First-principles data

| crystal | theory | remark | result |
|---|---|---|---|
| Te on S's site in free-standing monolayer 2H-MoS2 | rev-vdW-DF2 | a lower bound, as the guest's own compounds aren't counted; not checked against measurements | ΔH<sub>f</sub>(q = 0), Mo-rich, Te referenced to its elemental solid -0.22 eV; ΔH<sub>f</sub>(q = 0), S-rich, Te referenced to its elemental solid 1.12 eV |
| Zr_W-V_S defect pair in a free-standing 2H-WS<sub>2</sub> monolayer | r2SCAN+rVV10 | a lower bound, as the guest's own compounds aren't counted; not checked against measurements | zero-charge defect formation energy, tungsten-rich growth conditions, bulk hcp Zr as reference phase 0.97 eV; zero-charge defect formation energy, sulfur-rich growth conditions, bulk hcp Zr as reference phase -0.30 eV |
| 4% biaxially tensile-strained free-standing ML 2H-WSe<sub>2</sub> containing one N_Se defect | HSE06 | not checked against measurements | ΔH<sub>f</sub>(q = 0) vs N<sub>2</sub> gas and solid Se 1.99 eV |
| an adatom of P on free-standing monolayer h-BN | HSE06 | lacks dispersion, which matters here; not checked against measurements | formation energy when neutral (from black P) 3.33 eV |